We ran r2SCAN meta-GGA on F3Ge3O4P (10-10) (space group #146) (top layer Ge (out of Ge2O), then F (out of GeF), O, half a layer of F and PO, from the bulk band edges) and found that its EA is 2.68 eV.
When Si at the Ga position in Ag2Ga2SSe3 (space group #5) (in the growth that favours it most) is calculated with r2SCAN with HSE06 band edges, the defect formation energy at the valence band maximum (q = +1) is -0.25 eV, the defect formation energy at the valence band maximum (q = 0) is 1.38 eV and the defect formation energy at the valence band maximum (q = -1) is 3.62 eV.
When interstitial H in BaAg2O2 (space group I41/amd) is calculated with r2SCAN with HSE06 band edges (remark: further charges may be stable), the (-/+) CTL above the VBM is 2.27 eV and the (-/+) CTL below the CBM is 0.79 eV.
When Ga on Si's site next to Sn on Si's site in α-quartz SiO2 (space group P3221) is calculated with HSE06 hybrid DFT (remark: some electrons of Ga_Si–Sn_Si(-2) may be the host's own), the total magnetisation (charge state -2) is 1 Bohr magnetons.